Simulation summary

crystal  functional  effective metal work function [eV]
TiN/1.9 nm HfO2/0.7 nm SiO2 gate stack with 3 N in the O layer and 4 Mo in the contact atomic layer  PBEsol interface lineup with HSE06 oxide band edges  4.48